Simulation summary

At the DFT-r2SCAN level, orthorhombic Ti3CSe in Cmcm, #63 shows a density of 5.64 g cm⁻³, an energy relative to competing phases of -20 meV per atom, an atomization energy per atom of 5.86 eV atom⁻¹ and a density of states at the Fermi energy of 0.43 per eV per atom.
According to DFT-r2SCAN, the (210) facet of tetragonal Ti7W8 in P42/mnm, #136 has an E_surf of 2.78 J/m2.
At the DFT-r2SCAN level, C15 LuFe2 in Fd-3m, #227 shows an atomic volume of 15.6 A^3/atom.
At the isotropic Eliashberg theory in r2SCAN level, Sr2RhGe in R3m shows a superconducting Tc within the isotropic approximation to Eliashberg theory of 0.7 K.
At the DFT-r2SCAN level, rhombohedral LiErS2 in R-3m, #166 (remark: 4f levels left out) shows a calculated energy band gap of 2.40 eV.
According to r2SCAN+U, triclinic Na4Fe(As3O9)2·4H2O in P-1, #2 has a compression modulus of 34 GPa.
At the DFT-r2SCAN level, cubic trinickel silicide (Ni3Si) in Pm-3m, #221 shows a ΔHf of -0.44 eV atom⁻¹. When Ni3Si (Pm-3m) is measured, the formation enthalpy is -149 kJ/mol (298 K).
According to r2SCAN+rVV10, the (010) facet of monoclinic lithium zinc germanate (Li2ZnGeO4) in Pc, #7 has an E_surf of 1.04 J/m2.